Crystal, Space group, Method, Remark, Mixing energy relative to Ta2O5 and V2O5 in the C2/c structure [meV atom⁻¹]
VTaO5, P-1, SCAN+rVV10, doubtful: it includes the strain energy of another functional's geometry, 18.82